Simulation summary

Si(100)-(2×1), with one H on each dimer atom, reaction Si-H* + SiHCl3 → Si-Cl* + SiH2Cl2, 1.18 nm² cell
functional: r2SCAN+rVV10
remark: not checked against measurements
reaction energy (from the separated reactants to the adsorbed products): -0.22 eV
reaction energy (from the separated reactants to the separated products): 0.03 eV
desorption energy of the gaseous product: 0.25 eV

cyclo[CCHCHCHCHCH](ads) + O(ads) → cyclo[CCCHCHCHCH](ads) + OH(ads) on Rh(111)
functional: optB88-vdW//rev-vdW-DF2
remark: not checked against measurements
reaction energy (each species adsorbed separately): 0.54 eV

CC(O)O* → CO$_{2}$* + C* on Ir(111)
functional: rev-vdW-DF2
remark: not checked against measurements
reaction energy (each species adsorbed separately): -0.21 eV

reaction SiF* → F* + Si* on Si-terminated C49-TiSi2(021) (axes a < c < b)
functional: RPBE//rev-vdW-DF2
remark: not checked against measurements
reaction energy (each species adsorbed separately): 0.35 eV

reaction chain-C6* → CCCCC* + C* on Si-terminated tetragonal MoSi2(112), chain-C6: a chain of bare carbon atoms
functional: r2SCAN+rVV10//rev-vdW-DF2
remark: not checked against measurements; the surface itself rearranges
reaction energy (each species adsorbed separately): 0.89 eV

amorphous SiO$_{2}$ slab with 4.1 Si-bound CH$_{3}$ groups per nm² of surface, etch step (*O)3Si(CH3) + H2O(g) → (*O)3Si(OH) + CH4(g) (H2O replacing CH3), scission of the 1.85 Å bond at the Si with starting bonds Si-O 1.62, 1.64, 1.67 Å and Si-C 1.85 Å, in-plane cell area 1.45 nm²
functional: rev-vdW-DF2//r2SCAN+rVV10
remark: not checked against measurements; may include the release of crowding strain; one patch of a glass that a learned potential made; one site of one small amorphous model
reaction energy (from the separated reactants to the separated products): -1.13 eV
reaction energy (from the separated reactants to the adsorbed products, before desorption): -1.34 eV
desorption energy of the gaseous product: 0.21 eV

reaction Ni(dmap)2* → Ni(dmap)* + dmap* on Ni-terminated δ-Ni2Si(100) (axes b < a < c), dmap: 1-dimethylamino-2-propoxide
functional: optB88-vdW//rev-vdW-DF2
remark: this method puts whole depositions too far uphill
reaction energy (each species adsorbed separately): -1.76 eV

amorphous Si4O5N2, reaction Si-O + HF → Si-F + H-O of one molecule with one Si-O bond, at one 1.64 Å bond picked for a low transition state, with the attacked Si bonded to 3 O and 1 N, and the leaving O to 2 Si at an angle of 94° to the bond
functional: PBE0-D3(BJ) on r2SCAN+rVV10 geometries
remark: the same calculation in r2SCAN+rVV10 missed its lab check on reaction energies; a learned potential made the glass
reaction energy (from the free gas and the empty glass, negative if favourable): -1.05 eV